Simulation summary

Compound, Space group, Case, Method, E_vac − E_VBM [eV], lab value
hilgenstockite (tetracalcium phosphate), -, "(001)-oriented surface, outermost layer half a plane of Ca2O6, subsurface O, from the bulk band edges", r2SCAN meta-GGA, 5.75, -
strontium aluminate (SrAl2O4), C2, "(100)-oriented surface, outermost layer Sr, subsurface 2 O, from the bulk band edges", r2SCAN meta-GGA, 5.65, -
As2BiO8Y, I-4m2, "(110)-oriented surface, outermost layer 2 O, subsurface YAs, from the bulk band edges", r2SCAN meta-GGA, 7.41, -
ZnGa2GeN4, I-42m, "(101) surface, ending in half a plane of Zn over N, from the bulk band edges", r2SCAN meta-GGA, 6.01, -
K3ZnH5, I4/mcm, "(101) surface, ending in half a plane of H over H and K, from the bulk band edges", r2SCAN meta-GGA, 4.89, -
NiP4Si3, I-42m, "(110)-oriented surface, outermost layer Si2P2, subsurface NiSiP2, from the bulk band edges", HSE06 hybrid DFT, 5.11, -
Ba3P6Si4, P2_1/m, "(011)-oriented surface, outermost layer 2 Ba, subsurface Si, from the bulk band edges", r2SCAN meta-GGA, 3.55, -
Cl8O3P2Sn, P-1, "(010)-oriented surface, outermost layer Cl, subsurface Cl, Cl and Cl, from the bulk band edges", r2SCAN+rVV10, 7.66, -
calcium metaniobate (CaNb2O6), C2/m, "(10-1)-oriented surface, outermost layer O, subsurface O and NbO, from the bulk band edges", HSE06 hybrid DFT, 8.33, -
AgCdCuSiTe4, I-4, "(001)-oriented surface, outermost layer half a plane of AgCu, subsurface 2 Te, from the bulk band edges", r2SCAN+rVV10, 4.61, -
open-framework silicon (Si24), Cmcm, "(010)-oriented surface, outermost layer Si, subsurface Si and Si, from the bulk band edges", HSE06 hybrid DFT, 5.10, Si (phase not stated): ionisation energy 5.1 eV (photoemission threshold)
LiMg4Ru2H13, P63/mmc, "(10-10) surface, ending in half a plane of Mg4H6 over 4 H, from the bulk band edges", r2SCAN meta-GGA, 5.32, -